DFT results

crystal, space group, system, functional, remark, result
AgAlSeTe, Cc, -, DFT-PBEsol, -, direction-averaged hole mass mh (harmonic mean) 0.250 mₑ; Hill-averaged shear modulus GH 17.98 GPa; Hill Young's modulus EH 48.66 GPa; ν (Hill average) 0.353; longitudinal wave velocity of the polycrystalline aggregate 3.872 km/s; transverse wave speed cT in a polycrystalline solid 1.845 km/s
rubidium silver gallium fluoride (RbAgGaF₅), Pmmm, -, r2SCAN+D4, doubtful, direction-averaged hole mass mh (harmonic mean) 6.953 mₑ
ordered Sn₀.₃Si₀.₇, Imm2, -, DFT-r2SCAN, -, lowest zone-center optical phonon frequency (negative if imaginary) 44.85 cm^-1
InGa4Sb5, R3m, "+2.4% biaxial strain in the (0001) plane, other dimensions held", DFT-PBEsol, without LO-TO splitting, highest-frequency Γ mode without LO–TO splitting 203 cm^-1
silver lithium lanthanum phosphide (AgLi₂LaP₂), P3̄m1, uniaxially strained by -3% along [0001], DFT-HSE06, -, calculated minimum direct energy gap 0.916 eV; energy difference ΔE with respect to the unstrained lattice 6.419 meV per atom; uniaxial normal stress (compression negative) -3.821 GPa
RbBrF2, R-3m, -, DFT-HSE06, -, lowest zone-center optical phonon frequency (negative if imaginary) 67.60 cm^-1
Li-Ti-Pt-Al compound LiTiPtAl, F4̄3m, -, HSEsol, -, calculated minimum direct energy gap 2.129 eV
strontium telluride (SrTe), Pm3̄m, lattice fixed to that of BaTe, DFT-r2SCAN, without LO-TO splitting, highest-frequency Γ mode without LO–TO splitting 34 cm^-1
GaAlN2, R3m, +1% uniaxial strain along [11-20], DFT-r2SCAN, -, energy difference ΔE with respect to the unstrained lattice 1.017 meV per atom; uniaxial normal stress (compression negative) 3.072 GPa
LuHTeSe, Pm, -, r2SCAN+D3(BJ), -, lowest zone-center optical phonon frequency (negative if imaginary) 40.12 cm^-1
V4MoAl, P4/mmm, -, DFT-HSE06, without LO-TO splitting, highest-frequency Γ mode without LO–TO splitting 348 cm^-1
NaBi2TaO6, R3, -1.5% biaxial strain in the (10-10) plane, DFT-HSE06, -, calculated minimum direct energy gap 4.278 eV